{"compound": "orthorhombic NiPtCoFe", "space_group": "Pmmm", "system": "(001)-plane biaxial strain: -0.75%", "method": "SevenNet-l3i5 (machine-learned potential)", "total energy per atom referenced to zero strain [meV atom⁻¹]": 1.328, "average in-plane stress (σxx + σyy)/2 (tensile > 0) [GPa]": -2.357}
{"compound": "PbTi2SnO6", "space_group": "P4/mmm", "system": "at 3 GPa", "method": "DFT (PBE)", "computed bandgap energy [eV]": 1.26}
{"compound": "S", "space_group": "P3221", "system": "at 4.5 GPa", "method": "PBE+D3(BJ)", "frequency of the lowest Γ-point optical mode (negative values denote imaginary frequencies) [cm^-1]": 206.3, "mean electronic dielectric constant ε∞": 10.20, "orientationally averaged refractive index in the long-wavelength limit": 3.193, "experiment": "S (Fddd) at ambient pressure: refractive index 2.038 (native sulphur)"}
{"compound": "rhombohedral SnHg4Se4Te", "space_group": "R3m", "method": "vdW-DF-C09", "remark": "doubtful", "density of states N(E) averaged over approximately EF ± 0.2 eV [states/eV per atom]": 0.220}
{"compound": "tetragonal ZrHfBa2P4", "space_group": "P4mm", "system": "+2% biaxial (001) strain at constant perpendicular cell length", "method": "PET-OMAD-S (machine-learned potential)", "total energy per atom referenced to zero strain [meV atom⁻¹]": 10.34, "average in-plane stress (σxx + σyy)/2 (tensile > 0) [GPa]": 2.883}
{"compound": "trigonal GeSi3O8", "space_group": "P3", "system": "under uniaxial strain of -1.6% in the [0001] direction", "method": "MACE-MPA-0 (machine-learned potential)", "total energy per atom referenced to zero strain [meV atom⁻¹]": 2.568, "uniaxial tensile stress (negative in compression) [GPa]": -3.040}
{"compound": "RuCo2NiSi8", "space_group": "Pmmm", "method": "DFT (PBEsol)", "K0 [GPa]": 187}
{"compound": "monoclinic Al2Ga6NP7", "space_group": "Pm", "system": "(100)-plane biaxial strain: -1.6%", "method": "DFT (PBE)", "maximum distance from P to its first-shell neighbors [Å]": 2.412, "strain component in the direction normal to (100) [%]": 0.980}